{"compound": "monoclinic ZrO2", "system": "Al incorporated on the Zr sublattice, defect charge of -1", "method": "DFT (r2SCAN)", "remark": "such values missed their lab check", "initial-state O 1s BE shift vs. the perfect crystal (avg. of 3 atoms, 1.9 Å from defect center) [eV]": -0.42, "initial-state chemical shift of the oxygen 1s binding energy for one atom 2.0 Å from the centre of the defect, referenced to the perfect lattice [eV]": -0.49, "initial-state O 1s ΔBE referenced to the defect-free host (1 atom, distance to defect center 2.1 Å, algebraic minimum over 2 nonequivalent sites at that distance) [eV]": -0.46, "initial-state ΔEB(O 1s) w.r.t. perfect crystal (one atom at r = 2.1 Å from defect center, higher-valued of 2 site types at this r) [eV]": -0.34, "initial-state chemical shift of the oxygen 1s binding energy for one atom 2.8 Å from the centre of the defect, referenced to the perfect lattice [eV]": -0.80, "initial-state chemical shift of the oxygen 1s binding energy for one atom 3.5 Å from the centre of the defect, referenced to the perfect lattice [eV]": -0.19}
{"compound": "gas-phase elimination of an atomic chlorine anion from MoFCl3⁻ to leave MoFCl2", "method": "ωB97M-V//ωB97X-D3(BJ)", "remark": "not checked against measurements", "fragmentation energy at 0 K [eV]": 2.47}